Simulation summary

CaMg2Ga (space group No. 63) was studied in r2SCAN, where its zz component of the Ca electric-field-gradient tensor in its principal axis system equals 2.17 ×10²¹ V/m², its quadrupole asymmetry parameter for calcium equals 0.82, its magnitude of CQ(Ca) equals 2.15 MHz, its highest Ca NQR frequency equals 0.427 MHz, its zz component of the Mg electric-field-gradient tensor in its principal axis system equals 0.41 ×10²¹ V/m² and its quadrupole asymmetry parameter for magnesium equals 0.80.

LaFe2AsN (space group Cmcm) was studied in r2SCAN, where its zz component of the As electric-field-gradient tensor in its principal axis system equals -5.06 ×10²¹ V/m², its quadrupole asymmetry parameter for arsenic equals 0.65, its magnitude of CQ(As) equals 38.1 MHz, its highest As NQR frequency equals 20.3 MHz, its zz component of the N electric-field-gradient tensor in its principal axis system equals -0.58 ×10²¹ V/m² and its quadrupole asymmetry parameter for nitrogen equals 0.52.

MgHfZr2 (space group R-3m) was studied in r2SCAN, where its zz component of the Mg electric-field-gradient tensor in its principal axis system equals -1.69 ×10²¹ V/m², its quadrupole asymmetry parameter for magnesium equals 0.00, its magnitude of CQ(Mg) equals 8.12 MHz, its highest Mg NQR frequency equals 2.44 MHz, its zz component of the Hf electric-field-gradient tensor in its principal axis system equals 13.6 ×10²¹ V/m² and its quadrupole asymmetry parameter for hafnium equals 0.00.

Within r2SCAN, TiPd6Al (space group No. 123) is found to have a zz component of the Ti electric-field-gradient tensor in its principal axis system of 0.01 ×10²¹ V/m² and a zz component of the Al electric-field-gradient tensor in its principal axis system of 0.03 ×10²¹ V/m².

PbLa3I3 (space group No. 214) was studied in r²SCAN+rVV10, where its zz component of the Pb electric-field-gradient tensor in its principal axis system equals 1.45 ×10²¹ V/m², its quadrupole asymmetry parameter for lead equals 0.00, its zz component of the La electric-field-gradient tensor in its principal axis system equals 6.91 ×10²¹ V/m², its quadrupole asymmetry parameter for lanthanum equals 0.31, its magnitude of CQ(La) equals 34.4 MHz and its highest La NQR frequency equals 7.30 MHz.

Within r2SCAN, YAg2IO6 (space group No. 148) is found to have a zz component of the Ag electric-field-gradient tensor in its principal axis system of 7.54 ×10²¹ V/m², a quadrupole asymmetry parameter for silver of 0.00, a zz component of the Y electric-field-gradient tensor in its principal axis system of 0.42 ×10²¹ V/m², a quadrupole asymmetry parameter for yttrium of 0.00, a zz component of the I electric-field-gradient tensor in its principal axis system of -0.70 ×10²¹ V/m² and a quadrupole asymmetry parameter for iodine of 0.00.

CoPd3 (space group No. 139) was studied in r2SCAN, where its zz component of the Co electric-field-gradient tensor in its principal axis system equals -3.66 ×10²¹ V/m², its quadrupole asymmetry parameter for cobalt equals 0.00, its magnitude of CQ(Co) equals 37.2 MHz and its highest Co NQR frequency equals 7.97 MHz.

Within r2SCAN, Pb2GdSbO6 (space group No. 12) is found to have a zz component of the Pb electric-field-gradient tensor in its principal axis system of -5.41 ×10²¹ V/m², a quadrupole asymmetry parameter for lead of 0.93, a zz component of the Gd electric-field-gradient tensor in its principal axis system of -9.66 ×10²¹ V/m², a quadrupole asymmetry parameter for gadolinium of 0.65, a magnitude of CQ(Gd) of 297 MHz and a highest Gd NQR frequency of 158 MHz.

Within r²SCAN+U, BaFe12O19 (space group No. 194) is found to have a zz component of the Ba electric-field-gradient tensor in its principal axis system of -2.86 ×10²¹ V/m², a quadrupole asymmetry parameter for barium of 0.00, a magnitude of CQ(Ba) of 16.3 MHz and a highest Ba NQR frequency of 8.15 MHz.

Within r2SCAN, Sc4Mg5Co2 (space group P2/m) is found to have a zz component of the Co electric-field-gradient tensor in its principal axis system of 5.08 ×10²¹ V/m², a quadrupole asymmetry parameter for cobalt of 0.10, a magnitude of CQ(Co) of 51.6 MHz and a highest Co NQR frequency of 11.0 MHz.

Within r2SCAN, V2FeSi (space group Ama2) is found to have a zz component of the Fe electric-field-gradient tensor in its principal axis system of 0.40 ×10²¹ V/m², a quadrupole asymmetry parameter for iron of 0.26, a zz component of the Si electric-field-gradient tensor in its principal axis system of 1.08 ×10²¹ V/m² and a quadrupole asymmetry parameter for silicon of 0.85.

NaLiMnO3 (space group C2/m) was studied in r²SCAN+U, where its zz component of the Li electric-field-gradient tensor in its principal axis system equals 0.25 ×10²¹ V/m², its quadrupole asymmetry parameter for lithium equals 0.39, its magnitude of CQ(Li) equals 0.243 MHz, its highest Li NQR frequency equals 0.125 MHz, its zz component of the Mn electric-field-gradient tensor in its principal axis system equals 1.79 ×10²¹ V/m² and its quadrupole asymmetry parameter for manganese equals 0.16.

Within r2SCAN, Na5AgO4 (space group No. 12) is found to have a zz component of the Ag electric-field-gradient tensor in its principal axis system of 3.66 ×10²¹ V/m², a quadrupole asymmetry parameter for silver of 0.13, a zz component of the O electric-field-gradient tensor in its principal axis system of 13.7 ×10²¹ V/m², a quadrupole asymmetry parameter for oxygen of 0.30, a magnitude of CQ(O) of 8.49 MHz and a highest O NQR frequency of 2.50 MHz.

Ba2InGa3Al4 (space group No. 115) was studied in r2SCAN, where its zz component of the Ba electric-field-gradient tensor in its principal axis system equals 4.03 ×10²¹ V/m², its quadrupole asymmetry parameter for barium equals 0.13, its magnitude of CQ(Ba) equals 23.0 MHz, its highest Ba NQR frequency equals 11.5 MHz, its zz component of the In electric-field-gradient tensor in its principal axis system equals -12.3 ×10²¹ V/m² and its quadrupole asymmetry parameter for indium equals 0.00.

Within r²SCAN+rVV10, Pd2RhTe6 (space group No. 162) is found to have a zz component of the Pd electric-field-gradient tensor in its principal axis system of 2.08 ×10²¹ V/m², a quadrupole asymmetry parameter for palladium of 0.00, a magnitude of CQ(Pd) of 33.2 MHz, a highest Pd NQR frequency of 9.97 MHz, a zz component of the Rh electric-field-gradient tensor in its principal axis system of 2.32 ×10²¹ V/m² and a quadrupole asymmetry parameter for rhodium of 0.00.

Within r²SCAN+rVV10, Y3BiSe6 (space group Cmc21) is found to have a zz component of the Bi electric-field-gradient tensor in its principal axis system of -7.59 ×10²¹ V/m², a quadrupole asymmetry parameter for bismuth of 0.36, a magnitude of CQ(Bi) of 77.5 MHz and a highest Bi NQR frequency of 12.8 MHz.

Within r²SCAN+rVV10, Sn2OF2 (space group C2/m) is found to have a zz component of the O electric-field-gradient tensor in its principal axis system of -7.50 ×10²¹ V/m², a quadrupole asymmetry parameter for oxygen of 0.14, a magnitude of CQ(O) of 4.65 MHz and a highest O NQR frequency of 1.39 MHz.

Within r2SCAN, Sr3Ag2 (space group No. 148) is found to have a zz component of the Ag electric-field-gradient tensor in its principal axis system of -4.44 ×10²¹ V/m² and a quadrupole asymmetry parameter for silver of 0.77.

Tl3VSb3Se8 (space group No. 166) was studied in r²SCAN+rVV10, where its zz component of the Sb electric-field-gradient tensor in its principal axis system equals 4.12 ×10²¹ V/m², its quadrupole asymmetry parameter for antimony equals 0.53, its magnitude of CQ(Sb) equals 54.1 MHz and its highest Sb NQR frequency equals 15.5 MHz.

ScW5Mo6 (space group No. 71) was studied in r2SCAN, where its zz component of the Sc electric-field-gradient tensor in its principal axis system equals 0.72 ×10²¹ V/m², its quadrupole asymmetry parameter for scandium equals 0.48, its magnitude of CQ(Sc) equals 3.81 MHz and its highest Sc NQR frequency equals 0.797 MHz.

Within r2SCAN, Nb2RuSi2 (space group No. 12) is found to have a zz component of the Ru electric-field-gradient tensor in its principal axis system of 3.76 ×10²¹ V/m², a quadrupole asymmetry parameter for ruthenium of 0.43, a magnitude of CQ(Ru) of 41.8 MHz and a highest Ru NQR frequency of 12.1 MHz.

Within r²SCAN+U, CoBO3 (space group No. 167) is found to have a zz component of the Co electric-field-gradient tensor in its principal axis system of 0.47 ×10²¹ V/m², a quadrupole asymmetry parameter for cobalt of 0.00, a magnitude of CQ(Co) of 4.82 MHz, a highest Co NQR frequency of 1.03 MHz, a zz component of the B electric-field-gradient tensor in its principal axis system of 2.81 ×10²¹ V/m² and a quadrupole asymmetry parameter for boron of 0.00.

Within r2SCAN, Li2CaLuF8 (space group No. 82) is found to have a zz component of the Ca electric-field-gradient tensor in its principal axis system of -1.41 ×10²¹ V/m², a quadrupole asymmetry parameter for calcium of 0.00, a magnitude of CQ(Ca) of 1.39 MHz, a highest Ca NQR frequency of 0.297 MHz, a zz component of the Lu electric-field-gradient tensor in its principal axis system of -8.94 ×10²¹ V/m² and a quadrupole asymmetry parameter for lutetium of 0.00.

YCo4In (space group F-43m) was studied in r2SCAN, where its zz component of the Y electric-field-gradient tensor in its principal axis system equals 0.00 ×10²¹ V/m², its zz component of the Co electric-field-gradient tensor in its principal axis system equals -2.01 ×10²¹ V/m², its quadrupole asymmetry parameter for cobalt equals 0.00, its magnitude of CQ(Co) equals 20.4 MHz, its highest Co NQR frequency equals 4.37 MHz and its zz component of the In electric-field-gradient tensor in its principal axis system equals 0.00 ×10²¹ V/m².